Simulation summary

With PET-MAD-S 1.6+D3(BJ) (machine-learned potential), we obtain for hexagonal AlB$_7$P$_8$ (space group P$\bar{6}$m2) a V/N of 16.8 Å3/atom.
Calculations on tetragonal HfS$_2$ (space group P4$_2$/nmc) with DFT-LDA yield a density of 6.970 g/cm^3, a mean nearest-neighbor separation of 2.496 Å, an a of 4.300 Å, a lattice parameter c of 6.253 Å and a mean distance d$_{avg}$ of the 10 nearest atoms from the S site of 2.932 Å. Experimentally, HfS2 (P-3m1) has a density of 6.03 g/cm³.